DFT results

β-Si3N4(0001) with 6.0 NH2 and 6.0 NH per nm², surface N atom (bonded to 2 H and Si, and to Al of the adsorbate; donating an H bond to N; level with the adsorbate-free surface's top heavy atom) beside intact adsorbed AlMe2Cl, coverage 0.67 per nm²; HSE06 ΔSCF on r²SCAN+rVV10 geometries (remark: its lab check passed, but had no case like this); nitrogen 1s ionisation energy referred to the adsorbate-free surface's vacuum level after calibration against a single measured line 402.89 eV; N 1s core-level shift with respect to the substrate line 2.46 eV
am-HfO2 with a surface OH concentration of 6.7 per nm², N atom (in C6H18HfN3; bonded to 2 C and Hf, and to Hf of the surface) of the adsorbed product of the step O-H* + Hf(NMe2)4 → O-Hf(NMe2)3* + HNMe2, at a coverage of 0.84/nm²; PBEsol ΔSCF on r²SCAN+rVV10 geometries (remark: its lab check passed, but had no case like this; one small patch, and a learned potential made the glass; the product may have lower forms); nitrogen 1s ionisation energy referred to the adsorbate-free surface's vacuum level after calibration against a single measured line 402.49 eV
AlN(10-10) (clean surface), surface N atom (bonded to 3 Al, and to Si of the adsorbate; 0.2 Å above the adsorbate-free surface's top heavy atom) beside reacted SiMe3Cl (split into C3H9Si (on Al and N) and Cl (on Al)), at a coverage of 1.08/nm²; HSE06 ΔSCF on r²SCAN+rVV10 geometries (remark: its lab check passed, but had no case like this; other products may be lower); nitrogen 1s ionisation energy referred to the adsorbate-free surface's vacuum level after calibration against a single measured line 402.07 eV; N 1s core-level shift with respect to the substrate line 0.95 eV
α-cristobalite SiO2(101) with 4.9 single silanols per nm², N atom (in Cl2H2MoNO; bonded to 2 H and Mo; donating an H bond to O) of the adsorbed product of the step O-MoOCl3* + NH3 → O-MoOCl2(NH2)* + HCl (earlier: MoOCl4 binds at O-H and loses Cl as HCl), coverage 0.61 per nm²; PBEsol ΔSCF on r²SCAN+rVV10 geometries (remark: its lab check passed, but had no case like this; the product may have lower forms; less sure, as electrons probably drifted into a level that the hole pulls down); nitrogen 1s ionisation energy referred to the adsorbate-free surface's vacuum level after calibration against a single measured line 404.32 eV
bare Ru(0001) slab, N atom (in C2H6N; bonded to 2 C, and to 2 Ru of the surface) of the adsorbed product of the step Ta(NMe2)5 → Ta(NMe2)4* + NMe2*, at a coverage of 0.99/nm²; PBEsol ΔSCF on r²SCAN+rVV10 geometries (remark: its lab check passed, but had no case like this; the product may have lower forms); N 1s core-level binding energy relative to E_F (calibrated against one experimental peak) 398.80 eV
bare Ir(111) slab, N atom (bonded to N, and to Ir of the surface) of intact adsorbed N2O, at a coverage of 0.98/nm²; PBEsol ΔSCF on r²SCAN+rVV10 geometries (remark: at best metastable, as a reacted form is lower); N 1s core-level binding energy relative to E_F (calibrated against one experimental peak) 397.60 eV
bare Cu(111) slab, N atom (in C6H16NSi; bonded to 2 C and Si) of reacted SiH3(NiPr2) (split into C6H16NSi (on Cu) and H (on Cu)), at a coverage of 1.14/nm²; RPBE ΔSCF on r²SCAN+rVV10 geometries (remark: its lab check passed, but had no case like this; other products may be lower); N 1s core-level binding energy relative to E_F (calibrated against one experimental peak) 397.91 eV
pristine C54 TiSi2(001), N atom (bonded to H and 2 Si) of intact adsorbed SiMe3(NHSiMe3), at a coverage of 0.64/nm²; PBEsol ΔSCF on r²SCAN+rVV10 geometries (remark: its lab check passed, but had no case like this; the thin slab distorts; the surface is metastable, as it has a lower form; a bond of the surface opens; the hole is probably overscreened in this small cell); N 1s core-level binding energy relative to E_F (calibrated against one experimental peak) 398.78 eV
Mo(110), with half a layer of O in threefold hollows (2×1), N atom (bonded to N, and to 2 Mo of the surface) of intact adsorbed N2O, coverage 0.89 per nm²; RPBE ΔSCF on r²SCAN+rVV10 geometries (remark: at best metastable, as a reacted form is lower); N 1s core-level binding energy relative to E_F (calibrated against one experimental peak) 397.28 eV
hydroxylated α-Al2O3(0001) slab carrying 15.3 bridging OH groups per square nanometer of surface, N atom (in C6H17HfN2O; bonded to 2 C and Hf; one of 2 alike) of the adsorbed product of the step O-Hf(NEtMe)3* + H2O → O-Hf(NEtMe)2(OH)* + HNEtMe (earlier: Hf(NEtMe)4 binds at O-H and loses NEtMe as HNEtMe), at a coverage of 0.73/nm²; HSE06 ΔSCF on r²SCAN+rVV10 geometries (remark: its lab check passed, but had no case like this; the product may have lower forms); nitrogen 1s ionisation energy referred to the adsorbate-free surface's vacuum level after calibration against a single measured line 401.42 eV
clean surface of InGaZnO4 in the amorphous phase, N atom (bonded to 2 C and Zr, and to Zn of the surface) of intact adsorbed Zr(NMe2)4, at a coverage of 0.86/nm²; HSE06 ΔSCF on r²SCAN+rVV10 geometries (remark: its lab check passed, but had no case like this; one small patch, and a learned potential made the glass; partly dissociated, with a bond stretched by over 18%); nitrogen 1s ionisation energy referred to the adsorbate-free surface's vacuum level after calibration against a single measured line 404.46 eV
adsorbate-free Si(100) with buckled Si-Si dimers in a p(2×2) arrangement, N atom (in C6H16NSi; bonded to 2 C and Si, and to Si of the surface) of reacted SiH3(NiPr2) (split into C6H16NSi (on Si) and H (on Si)), at a coverage of 0.85/nm²; HSE06 ΔSCF on r²SCAN+rVV10 geometries (remark: its lab check passed, but had no case like this; other products may be lower); nitrogen 1s ionisation energy referred to the adsorbate-free surface's vacuum level after calibration against a single measured line 405.11 eV
a-HfO2/a-SiO2 MIM structure (TiN(001) electrodes, added O dose of 1.7 × 10¹⁴ atoms/cm²), N atom (bonded to 5 Ti at 2.08 to 2.14 Å; in the electrode's outer plane against the amorphous SiO2) in a stack; PBEsol ΔSCF on r²SCAN geometries (remark: atoms' shifts narrowly missed their lab check; one small model of the interface); N 1s core-level binding energy referenced to E_F and calibrated against one experimental peak 396.80 eV; N 1s CLS vs. mean BE inside the electrode -0.59 eV; nitrogen 1s binding energy shift excluding final-state screening, measured from the average line inside the electrode -0.48 eV; final-state effect on the nitrogen 1s binding energy relative to the average inside the electrode -0.11 eV
TiN(001)/a-ZrO2/TiN(001) MIM structure, mean line of the regular N atoms inside the electrode in a stack; PBEsol ΔSCF on r²SCAN geometries (remark: one small model of the interface; the stack has a lower, rebuilt form); N 1s core-level binding energy referenced to E_F and calibrated against one experimental peak 397.38 eV